DFT results

Crystal & Functional & Remark & Effective work function [eV] \\
\hline
CoSb on amorphous HfSiO$_{4}$ & r²SCAN & a learned potential made the glass; this method failed a lab check: effective work function on HfO₂ & 4.68 \\